Calculated properties

[PBEsol] zinc-doped Hf0.5Zr0.5O2 in the polar Pca2_1 phase, Zn on 3.12% of cation sites with compensating V_O on 1.56% of O sites, film orientation (001), biaxial strain -2%, one Zr16Hf15ZnO63 SQS, switching path: uniform, polar ↔ spacer layer swap (remark: the same calculation in r2SCAN+rVV10 missed its lab check; real films switch at far lower fields): intrinsic coercive field from the path's steepest slope (forward) = 11.9 MV/cm, intrinsic coercive field from the path's steepest slope (backward) = 10.0 MV/cm
[PBEsol] scandium-doped HfO2 in the polar Pca2_1 phase, Sc on 6.25% of cation sites with compensating V_O on 1.56% of O sites, biaxially strained (+1%) (001) film, single Hf30Sc2O63 SQS, coherent polarization reversal through the tetragonal structure (remark: the same calculation in r2SCAN+rVV10 missed its lab check; the tetragonal structure is distorted; real films switch at far lower fields): intrinsic coercive field from the path's steepest slope (forward) = 13.9 MV/cm, intrinsic coercive field from the path's steepest slope (backward) = 14.3 MV/cm
[r²SCAN] HfO2 (polar orthorhombic, No. 29) doped with Sc and V on 3.12% and 3.12% of the cation sites respectively, zero external stress, single Hf30ScVO64 SQS cell, concerted ferroelectric switching by O migration across the cation layers via Pbcm (remark: the same calculation in r2SCAN+rVV10 missed its lab check; real films switch at far lower fields): intrinsic coercive field from the path's steepest slope (forward) = 16.8 MV/cm, intrinsic coercive field from the path's steepest slope (backward) = 16.6 MV/cm
[r2SCAN+rVV10] polar orthorhombic (Pca21) HfO2 with Y on 6.25% of the cation sites and Ta on 6.25% of the cation sites, (001) film at 0% biaxial strain, one quasi-random Hf28Y2Ta2O64 cell, uniform polarization reversal with the polar and spacer layers swapping roles (remark: this method missed its lab check; real films switch at far lower fields): intrinsic coercive field from the path's steepest slope (forward) = 15.7 MV/cm, intrinsic coercive field from the path's steepest slope (backward) = 15.4 MV/cm
[r2SCAN+rVV10] titanium-doped ZrO2 in the polar Pca2_1 phase, Ti on 12.5% of cation sites, biaxially strained (0%) (001) film, single Zr28Ti4O64 SQS, coherent polarization reversal through the tetragonal structure (remark: this method missed its lab check; real films switch at far lower fields): intrinsic coercive field from the path's steepest slope (forward) = 10.9 MV/cm, intrinsic coercive field from the path's steepest slope (backward) = 10.0 MV/cm
[PBEsol] beryllium-doped Hf0.5Zr0.5O2 in the polar Pca2_1 phase, Be on 3.12% of cation sites with compensating V_O on 1.56% of O sites, biaxially strained (0%) (111) film, single Zr16Hf15BeO63 SQS, coherent polarization reversal through the tetragonal structure (remark: the same calculation in r2SCAN+rVV10 missed its lab check; the tetragonal structure is distorted; real films switch at far lower fields): intrinsic coercive field from the path's steepest slope (forward) = 12.1 MV/cm, intrinsic coercive field from the path's steepest slope (backward) = 9.6 MV/cm
[r2SCAN+rVV10] ZrO2 (polar orthorhombic, No. 29) doped with Mg and Nb on 6.25% and 12.5% of the cation sites respectively, zero external stress, single Zr26Nb4Mg2O64 SQS cell, concerted ferroelectric switching by O migration across the cation layers via Pbcm (remark: this method missed its lab check; real films switch at far lower fields): intrinsic coercive field from the path's steepest slope (forward) = 13.5 MV/cm, intrinsic coercive field from the path's steepest slope (backward) = 15.1 MV/cm
[r2SCAN+rVV10] Hf0.5Zr0.5O2 (polar orthorhombic, No. 29) doped with Ge and Ce on 3.12% and 3.12% of the cation sites respectively, zero stress, one Hf15Zr15GeCeO64 SQS supercell, coherent switching path through the t-phase (remark: this method missed its lab check; real films switch at far lower fields): intrinsic coercive field from the path's steepest slope (forward) = 11.3 MV/cm, intrinsic coercive field from the path's steepest slope (backward) = 9.8 MV/cm
[r2SCAN+rVV10] polar orthorhombic (Pca21) Hf0.75Zr0.25O2 with Ca on 6.25% of the cation sites and compensating vacancies on 3.12% of the O sites, stress-free, one quasi-random Hf23Zr7Ca2O62 cell, uniform polarization reversal with the polar and spacer layers swapping roles (remark: this method missed its lab check; real films switch at far lower fields): intrinsic coercive field from the path's steepest slope (forward) = 9.7 MV/cm, intrinsic coercive field from the path's steepest slope (backward) = 5.1 MV/cm
[PBEsol] calcium-doped Hf0.25Zr0.75O2 in the polar Pca2_1 phase, Ca on 3.12% of cation sites with compensating V_O on 1.56% of O sites, stress-free cell, one SQS of composition Zr24Hf7CaO63, uniform +P to -P reversal, polar ↔ spacer layers (remark: the same calculation in r2SCAN+rVV10 missed its lab check; real films switch at far lower fields): intrinsic coercive field from the path's steepest slope (forward) = 9.3 MV/cm, intrinsic coercive field from the path's steepest slope (backward) = 8.7 MV/cm
[r2SCAN+rVV10] ZrO2 (polar orthorhombic, No. 29) doped with La and V on 3.12% and 3.12% of the cation sites respectively, zero stress, one Zr30LaVO64 SQS supercell, coherent switching path through the t-phase (remark: this method missed its lab check; real films switch at far lower fields): intrinsic coercive field from the path's steepest slope (forward) = 7.3 MV/cm, intrinsic coercive field from the path's steepest slope (backward) = 8.1 MV/cm
[r2SCAN+rVV10] tin-doped ZrO2 in the polar Pca2_1 phase, Sn on 6.25% of cation sites, film orientation (001), biaxial strain -2%, one Zr30Sn2O64 SQS, switching path: uniform, via Pbcm, oxygen through the cation planes (remark: this method missed its lab check; real films switch at far lower fields): intrinsic coercive field from the path's steepest slope (forward) = 13.1 MV/cm, intrinsic coercive field from the path's steepest slope (backward) = 13.1 MV/cm
[r²SCAN] Se-substituted polar orthorhombic Hf0.5Zr0.5O2 (Pca2_1) with Se on 1.56% of the anion sites, zero external stress, single Hf16Zr16O63Se SQS cell, concerted ferroelectric switching by O migration across the cation layers via Pbcm (remark: the same calculation in r2SCAN+rVV10 missed its lab check; real films switch at far lower fields): intrinsic coercive field from the path's steepest slope (forward) = 14.1 MV/cm, intrinsic coercive field from the path's steepest slope (backward) = 14.7 MV/cm
[PBEsol] wurtzite-structure AlN containing 8.33 at.% calcium and 8.33 at.% zirconium relative to total cations, (0001) film, -2% biaxial strain, Al40Ca4Zr4N48 SQS cell, homogeneous polarization switching via the h-BN-like structure (remark: the same calculation in r2SCAN+rVV10 missed its lab check; real films switch at far lower fields): intrinsic coercive field from the path's steepest slope (forward) = 37.1 MV/cm, intrinsic coercive field from the path's steepest slope (backward) = 35.4 MV/cm
[r2SCAN+rVV10] wurtzite AlN with Zn on 16.7% of the cation sites and Hf on 16.7% of the cation sites, (0001) film at -2% biaxial strain, one quasi-random Al32Zn8Hf8N48 cell, uniform polarization reversal through the layered hexagonal structure (remark: this method missed its lab check; real films switch at far lower fields): intrinsic coercive field from the path's steepest slope (forward) = 37.1 MV/cm, intrinsic coercive field from the path's steepest slope (backward) = 37.3 MV/cm
[PBEsol] ZrO2 (polar orthorhombic, No. 29) doped with La and Mo on 12.5% and 6.25% of the cation sites respectively, zero external stress, single Zr26La4Mo2O64 SQS cell, concerted ferroelectric switching by O migration across the cation layers via Pbcm (remark: the same calculation in r2SCAN+rVV10 missed its lab check; real films switch at far lower fields): intrinsic coercive field from the path's steepest slope (forward) = 14.9 MV/cm, intrinsic coercive field from the path's steepest slope (backward) = 18.6 MV/cm
[PBEsol] lutetium-doped ZrO2 in the polar Pca2_1 phase, Lu on 6.25% of cation sites with compensating V_O on 1.56% of O sites, film orientation (111), biaxial strain 0%, one Zr30Lu2O63 SQS, switching path: uniform, via Pbcm, oxygen through the cation planes (remark: the same calculation in r2SCAN+rVV10 missed its lab check; real films switch at far lower fields): intrinsic coercive field from the path's steepest slope (forward) = 16.5 MV/cm, intrinsic coercive field from the path's steepest slope (backward) = 15.1 MV/cm
[r²SCAN] polar orthorhombic (Pca21) HfO2 with Nd on 6.25% of the cation sites and compensating vacancies on 1.56% of the O sites, (111) film at -2% biaxial strain, one quasi-random Hf30Nd2O63 cell, uniform polarization reversal with oxygen crossing the cation planes, through Pbcm (remark: the same calculation in r2SCAN+rVV10 missed its lab check; real films switch at far lower fields): intrinsic coercive field from the path's steepest slope (forward) = 16.0 MV/cm, intrinsic coercive field from the path's steepest slope (backward) = 17.4 MV/cm
[r2SCAN+rVV10] wurtzite AlN with Mg and Hf substituting for 25% and 25% of all cations, respectively, and confined to every second (0001) plane, zero stress, Al24Mg12Hf12N48 supercell, homogeneous polarization switching via the layered hexagonal phase (remark: this method missed its lab check; real films switch at far lower fields): intrinsic coercive field from the path's steepest slope (forward) = 10.0 MV/cm, intrinsic coercive field from the path's steepest slope (backward) = 10.0 MV/cm
[r2SCAN+rVV10] polar orthorhombic (Pca21) ZrO2 with N on 3.12% of the anion sites and compensating vacancies on 1.56% of the O sites, (001) film at -2% biaxial strain, Zr32O61N2 cell, uniform polarization reversal with oxygen crossing the cation planes, through Pbcm (remark: this method missed its lab check; real films switch at far lower fields): intrinsic coercive field from the path's steepest slope (forward) = 17.3 MV/cm, intrinsic coercive field from the path's steepest slope (backward) = 15.9 MV/cm
[r²SCAN] gadolinium-doped HfO2 in the polar Pca2_1 phase, Gd on 6.25% of cation sites with compensating V_O on 1.56% of O sites, film orientation (111), biaxial strain +1%, one Hf30Gd2O63 SQS, switching path: uniform, via Pbcm, oxygen through the cation planes (remark: the same calculation in r2SCAN+rVV10 missed its lab check; real films switch at far lower fields): intrinsic coercive field from the path's steepest slope (forward) = 19.8 MV/cm, intrinsic coercive field from the path's steepest slope (backward) = 19.2 MV/cm
[LDA] ZrO2 in the polar orthorhombic Pca2_1 phase, coherent (nucleation-free) switching with polar-spacer role reversal, (011) film, +1% biaxial strain (remark: the same calculation in r2SCAN+rVV10 missed its lab check; real films switch at far lower fields): intrinsic coercive field from the path's steepest slope (forward) = 11.1 MV/cm, intrinsic coercive field from the path's steepest slope (backward) = 11.1 MV/cm
[r²SCAN] ZrO2 (polar orthorhombic, No. 29) doped with Ge and Sn on 6.25% and 6.25% of the cation sites respectively, zero stress, one Zr28Ge2Sn2O64 SQS supercell, coherent switching path through the t-phase (remark: the same calculation in r2SCAN+rVV10 missed its lab check; real films switch at far lower fields): intrinsic coercive field from the path's steepest slope (forward) = 11.3 MV/cm, intrinsic coercive field from the path's steepest slope (backward) = 7.0 MV/cm
[r2SCAN+rVV10] HfO2 (polar orthorhombic, No. 29) doped with Al and Nb on 6.25% and 6.25% of the cation sites respectively, film orientation (001), biaxial strain 0%, one Hf28Al2Nb2O64 SQS, switching path: uniform, polar ↔ spacer layer swap (remark: this method missed its lab check; real films switch at far lower fields): intrinsic coercive field from the path's steepest slope (forward) = 21.9 MV/cm, intrinsic coercive field from the path's steepest slope (backward) = 18.6 MV/cm
[PBEsol] wurtzite-structure AlN containing 16.7 at.% magnesium and 16.7 at.% silicon relative to total cations, (0001) film, +3% biaxial strain, Al32Mg8Si8N48 SQS cell, homogeneous polarization switching via the h-BN-like structure (remark: the same calculation in r2SCAN+rVV10 missed its lab check; real films switch at far lower fields): intrinsic coercive field from the path's steepest slope (forward) = 22.6 MV/cm, intrinsic coercive field from the path's steepest slope (backward) = 22.7 MV/cm
[LDA] ZrO2 (polar orthorhombic, No. 29) doped with Y and Nb on 6.25% and 6.25% of the cation sites respectively, film orientation (001), biaxial strain +2%, one Zr28Y2Nb2O64 SQS, switching path: uniform, polar ↔ spacer layer swap (remark: the same calculation in r2SCAN+rVV10 missed its lab check; real films switch at far lower fields): intrinsic coercive field from the path's steepest slope (forward) = 23.0 MV/cm, intrinsic coercive field from the path's steepest slope (backward) = 27.6 MV/cm
[PBEsol] polar orthorhombic (Pca21) HfO2 with Sr on 6.25% of the cation sites and compensating vacancies on 3.12% of the O sites, (001) film at 0% biaxial strain, one quasi-random Hf30Sr2O62 cell, uniform polarization reversal through the tetragonal structure (remark: the same calculation in r2SCAN+rVV10 missed its lab check; the tetragonal structure is distorted; real films switch at far lower fields): intrinsic coercive field from the path's steepest slope (forward) = 13.8 MV/cm, intrinsic coercive field from the path's steepest slope (backward) = 6.4 MV/cm
[r2SCAN+rVV10] polar Pca2₁ phase of HfO2 doped with N on 3.12% of anion sites and compensated by vacancies on 1.56% of O sites, (111) orientation, +2% equibiaxial strain, Hf32O61N2 simulation cell, homogeneous P reversal via Pbcm, O traversing the metal-ion planes (remark: this method missed its lab check; real films switch at far lower fields): intrinsic coercive field from the path's steepest slope (forward) = 22.3 MV/cm, intrinsic coercive field from the path's steepest slope (backward) = 18.2 MV/cm
[r²SCAN] wurtzite-structure GaN containing 16.7 at.% zinc and 16.7 at.% germanium relative to total cations, zero stress, single Ga32Zn8Ge8N48 SQS, homogeneous polarization switching via the nonpolar h-BN-like phase (remark: the same calculation in r2SCAN+rVV10 missed its lab check; real films switch at far lower fields): intrinsic coercive field from the path's steepest slope (forward) = 39.8 MV/cm, intrinsic coercive field from the path's steepest slope (backward) = 39.4 MV/cm
[LDA] wurtzite-structure GaN containing 6.25 at.% magnesium and 2.08 at.% tungsten relative to total cations, zero stress, single Ga44Mg3WN48 SQS, homogeneous polarization switching via the nonpolar h-BN-like phase (remark: the same calculation in r2SCAN+rVV10 missed its lab check; real films switch at far lower fields): intrinsic coercive field from the path's steepest slope (forward) = 35.7 MV/cm, intrinsic coercive field from the path's steepest slope (backward) = 37.0 MV/cm
[PBEsol] wurtzite GaN with Mg on 6.25% of the cation sites and Mo on 2.08% of the cation sites, stress-free, one quasi-random Ga44Mg3MoN48 cell, uniform polarization reversal through the layered hexagonal structure (remark: the same calculation in r2SCAN+rVV10 missed its lab check; real films switch at far lower fields): intrinsic coercive field from the path's steepest slope (forward) = 34.3 MV/cm, intrinsic coercive field from the path's steepest slope (backward) = 35.4 MV/cm
[r2SCAN+rVV10] cerium-doped HfO2 in the polar Pca2_1 phase, Ce on 12.5% of cation sites, biaxially strained (-2%) (111) film, single Hf28Ce4O64 SQS, coherent polarization reversal through the tetragonal structure (remark: this method missed its lab check; the tetragonal structure is distorted; real films switch at far lower fields): intrinsic coercive field from the path's steepest slope (forward) = 17.1 MV/cm, intrinsic coercive field from the path's steepest slope (backward) = 13.0 MV/cm